DFT results

Within HSE06 hybrid DFT, Bi on W's site in free-standing monolayer 2H-WSe2 (remark: such sites, shapes and spins missed their lab check) is found to have a shortest Bi–Se interatomic distance at charge +1 of 2.76 angstrom, a net Bader charge of Bi in the +1 charge state of 1.13 e, a total spin magnetization for charge state 0 of 1 μ_B, a shortest Bi–Se interatomic distance at charge 0 of 2.73 angstrom, a net Bader charge of Bi in the 0 charge state of 1.11 e and a total spin magnetization for charge state -2 of 1 μ_B.